Computed values

Task: estimate the HSE result for C7H7MgNO6 (C2/c, No. 15).
Answer: calculated direct gap E_g^dir 4.94 eV and calculated E_g^SOC 4.91 eV

Q: What does HSE give for Rb2Cr2UO10 (P-1)?
A: The calculated direct gap E_g^dir is 4.06 eV and the calculated E_g^SOC is 3.75 eV.